ordered Hf0.25Ti1.75ZnN (C2/m), dopants on nearby sites by DFT-HSE06 (remark: doubtful: it includes the strain energy of another functional's geometry) -> pair interaction energy (negative = attractive) -0.053 eV
Hf3ZrTiSe9Cl, sheet, middle pair by DFT-r2SCAN (remark: doubtful: it includes the strain energy of another functional's geometry) -> pair interaction energy (negative = attractive) 0.319 eV
Sr8Cu7Pd (Pmm2), middle pair by DFT-PBEsol (remark: doubtful) -> pair interaction energy (negative = attractive) 0.057 eV
Al5B20C2N23 (P1), mid pair by MS-PBEl (remark: doubtful: it includes the strain energy of another functional's geometry) -> pair interaction energy (negative = attractive) -0.666 eV
Zn2Si33C35 (R3), far pair by HISS (remark: doubtful: it includes the strain energy of another functional's geometry) -> pair interaction energy (negative = attractive) 0.136 eV
In4Al4S7I (P1), mid pair by PET-MAD-S 1.6 (machine-learned potential) -> pair interaction energy (negative = attractive) 0.527 eV
Be3Cd12As2Se13 (P1), dopants on nearby sites by DFT-r2SCAN -> pair interaction energy (negative = attractive) -1.032 eV
ordered TiTa0.5Nb0.5Al5Hg (Pmm2), distant dopant pair by mBEEF (remark: doubtful: it includes the strain energy of another functional's geometry) -> pair interaction energy (negative = attractive) -0.836 eV